Calculated properties

[r2SCAN+U] CaFeSn(PO4)3 in R3c, No. 161: P 3p electron count per atom (filled states) = 1.0, VBM-referenced center of mass of the occupied P 3p partial DOS = -5.16 eV, O 2p electron count per atom (filled states) = 5.1, VBM-referenced center of mass of the occupied O 2p partial DOS = -2.93 eV
[r2SCAN+rVV10] LaBiOS2 in P4/nmm: La 5d electron count per atom (filled states) = 1.3, VBM-referenced center of mass of the occupied La 5d partial DOS = -2.42 eV, La 4f electron count per atom (filled states) = 0.2, VBM-referenced center of mass of the occupied La 4f partial DOS = -1.51 eV, Bi 6s electron count per atom (filled states) = 1.9, VBM-referenced center of mass of the occupied Bi 6s partial DOS = -10.18 eV
[r2SCAN+rVV10] K2BaMgBr6 in P2_1/c, No. 14: K 3p electron count per atom (filled states) = 6.0, VBM-referenced center of mass of the occupied K 3p partial DOS = -11.70 eV, Ba 5p electron count per atom (filled states) = 6.0, VBM-referenced center of mass of the occupied Ba 5p partial DOS = -10.99 eV, Br 4p electron count per atom (filled states) = 5.8, VBM-referenced center of mass of the occupied Br 4p partial DOS = -0.92 eV
[r2SCAN+U] Ba3Sr5MnTi7O24 in Cm, No. 8: Ba 5p electron count per atom (filled states) = 5.9, VBM-referenced center of mass of the occupied Ba 5p partial DOS = -10.12 eV, Mn 3d electron count per atom (filled states) = 4.8, VBM-referenced center of mass of the occupied Mn 3d partial DOS = -4.04 eV, Ti 3d electron count per atom (filled states) = 1.9, VBM-referenced center of mass of the occupied Ti 3d partial DOS = -3.24 eV
[r2SCAN+rVV10] InGa2Cl7 in Pna2_1, No. 33: In 5s electron count per atom (filled states) = 2.0, VBM-referenced center of mass of the occupied In 5s partial DOS = -1.55 eV, In 5p electron count per atom (filled states) = 0.7, Ga 4s electron count per atom (filled states) = 0.9, VBM-referenced center of mass of the occupied Ga 4s partial DOS = -8.61 eV, Ga 4p electron count per atom (filled states) = 1.5
[r2SCAN meta-GGA] TlBaIO6 in P-31c, No. 163: I 5p electron count per atom (filled states) = 1.5, VBM-referenced center of mass of the occupied I 5p partial DOS = -5.62 eV, O 2p electron count per atom (filled states) = 5.0, VBM-referenced center of mass of the occupied O 2p partial DOS = -2.15 eV
[r2SCAN meta-GGA] Zr2TiC2 in C2/m: Zr 4d electron count per atom (filled states) = 2.9, Ti 3d electron count per atom (filled states) = 2.7, centre of gravity of the occupied Ti 3d states with respect to the Fermi energy = -1.90 eV, C 2p electron count per atom (filled states) = 3.3, centre of gravity of the occupied C 2p states with respect to the Fermi energy = -2.99 eV
[r2SCAN meta-GGA] Ag4HfF10 in I4/m, No. 87: Ag 4d electron count per atom (filled states) = 9.6, centre of gravity of the occupied Ag 4d states with respect to the Fermi energy = -1.78 eV, Hf 5d electron count per atom (filled states) = 1.4, centre of gravity of the occupied Hf 5d states with respect to the Fermi energy = -5.17 eV, F 2p electron count per atom (filled states) = 5.6, centre of gravity of the occupied F 2p states with respect to the Fermi energy = -4.03 eV
[r2SCAN meta-GGA] Ba6PdPtAg2 in P2_1/c, No. 14: Ba 5p electron count per atom (filled states) = 6.0, centre of gravity of the occupied Ba 5p states with respect to the Fermi energy = -14.28 eV, Pd 4d electron count per atom (filled states) = 9.7, centre of gravity of the occupied Pd 4d states with respect to the Fermi energy = -2.87 eV, Pt 5d electron count per atom (filled states) = 9.5, centre of gravity of the occupied Pt 5d states with respect to the Fermi energy = -3.05 eV
[r2SCAN meta-GGA] Sc2Ga in P63/mmc: Sc 3d electron count per atom (filled states) = 1.8, centre of gravity of the occupied Sc 3d states with respect to the Fermi energy = -1.36 eV, Ga 4s electron count per atom (filled states) = 1.3, centre of gravity of the occupied Ga 4s states with respect to the Fermi energy = -6.47 eV, Ga 4p electron count per atom (filled states) = 2.8, centre of gravity of the occupied Ga 4p states with respect to the Fermi energy = -1.92 eV
[r2SCAN meta-GGA] KBeCmF6 in P2_1/m, No. 11: F 2p electron count per atom (filled states) = 5.6, VBM-referenced center of mass of the occupied F 2p partial DOS = -3.46 eV
[r2SCAN meta-GGA] Ni2Cu in P-3m1: Ni 3d electron count per atom (filled states) = 8.8, centre of gravity of the occupied Ni 3d states with respect to the Fermi energy = -2.15 eV, Cu 3d electron count per atom (filled states) = 9.8, centre of gravity of the occupied Cu 3d states with respect to the Fermi energy = -3.06 eV
[r2SCAN meta-GGA] Ni2InSn in Pmmn, No. 59: Ni 3d electron count per atom (filled states) = 8.9, centre of gravity of the occupied Ni 3d states with respect to the Fermi energy = -1.81 eV, In 5s electron count per atom (filled states) = 1.3, centre of gravity of the occupied In 5s states with respect to the Fermi energy = -5.38 eV, In 5p electron count per atom (filled states) = 2.1, centre of gravity of the occupied In 5p states with respect to the Fermi energy = -3.22 eV
[r2SCAN meta-GGA] Pt6ZnGa8 in R-3, No. 148: Ga 4p electron count per atom (filled states) = 2.1, centre of gravity of the occupied Ga 4p states with respect to the Fermi energy = -4.34 eV
[r2SCAN meta-GGA] YScAuZn in F-43m, No. 216: Y 4d electron count per atom (filled states) = 2.5, centre of gravity of the occupied Y 4d states with respect to the Fermi energy = -2.36 eV, Sc 3d electron count per atom (filled states) = 1.8, centre of gravity of the occupied Sc 3d states with respect to the Fermi energy = -1.89 eV, Au 5d electron count per atom (filled states) = 9.6, centre of gravity of the occupied Au 5d states with respect to the Fermi energy = -5.13 eV
[r2SCAN+rVV10] Cs2Mo2O7 (caesium dimolybdate) in C2/m, No. 12: Cs 5p electron count per atom (filled states) = 6.0, VBM-referenced center of mass of the occupied Cs 5p partial DOS = -5.66 eV, Mo 4d electron count per atom (filled states) = 3.5, VBM-referenced center of mass of the occupied Mo 4d partial DOS = -3.33 eV, O 2p electron count per atom (filled states) = 4.8, VBM-referenced center of mass of the occupied O 2p partial DOS = -1.75 eV